{"compound": "zinc-blende GaAs", "space_group": "F-43m", "system": "As on Ga's site next to Be on Ga's site, charge -1, atom: As with 4 As at 2.57 to 2.64 Å, part of the defect", "method": "PBEsol ΔSCF on r2SCAN geometries", "remark": "such values missed their lab check; one k-point can split like atoms by about 0.3 eV; less sure, as charge may have moved towards the hole", "As 3d XPS chemical shift relative to the defect-free host [eV]": 0.42}
{"compound": "Al₂O₃ on In₀.₅Ga₀.₅As(001) (As-term.)", "system": "As atom (bonded to 1 Ga at 2.45 Å, 1 Al at 2.66 Å and 1 In at 2.67 Å; 1.6 Å from the defect's centre; 0.7 Å into the In0.5Ga0.5As from the interface) at an As dangling bond (backed by one Al, one Ga and one In) with added F (charge -1; spin moment 1 μB; 0.3 Å into the In0.5Ga0.5As from the interface) in a stack", "method": "PBEsol ΔSCF on HSE06 geometries", "remark": "atoms' shifts narrowly missed their lab check; one small model of the interface; the alloy is an ordered stand-in; the mean of any spin-split line; the passivant doesn't stay bonded at the defect; the defect has rebonded away from its first site", "As 3d BE shift vs. the same atom without the defect [eV]": -1.31}